1. LiMgGaH6 (No. 102): DFT (r2SCAN) formation enthalpy -0.1 eV per atom
2. B2O3 (P2): DFT (r2SCAN) formation enthalpy -2.5 eV per atom [expt.: B2O3 (α (hexagonal), P3121): formation enthalpy = -1272.8 kJ/mol (single crystal)]
3. CaMo2O4 (No. 119): DFT (r2SCAN) formation enthalpy -2.2 eV per atom
4. Zn2Ni3TeO8 (No. 166): DFT (r2SCAN) formation enthalpy -1.3 eV per atom
5. SiNF (Pca21): optB86b-vdW formation enthalpy -2.1 eV per atom
6. PbSn3O4 (No. 129): DFT (r2SCAN) formation enthalpy -1.3 eV per atom
7. Tl2CoCl4 (No. 62): r2SCAN+U+rVV10 formation enthalpy -1.1 eV per atom
8. NbCo2Zn (No. 139): DFT (r2SCAN) formation enthalpy -0.2 eV per atom
9. NbMoC2 (No. 166): DFT (r2SCAN) formation enthalpy -0.2 eV per atom
10. wolframite-type MnMoO4 (No. 13): r2SCAN+rVV10 formation enthalpy -2.2 eV per atom [expt.: MnMoO4 (C2/m): formation enthalpy = -284.8 kcal/mol (298 K, solution calorimetry)]
11. NbOsSi (No. 189): DFT (PBE) formation enthalpy -0.6 eV per atom
12. RuNb3Se6 (P6322): DFT-LDA formation enthalpy -0.8 eV per atom
13. ScHCl2 (Immm): r2SCAN+rVV10 formation enthalpy -1.8 eV per atom
14. kesterite-type Cu2NiSnS4: DFT (r2SCAN) formation enthalpy -0.4 eV per atom
15. CaCuTeI (P3m1): DFT (r2SCAN) formation enthalpy -1.1 eV per atom
16. LiMgF3 (No. 161): DFT (PBE) formation enthalpy -3.3 eV per atom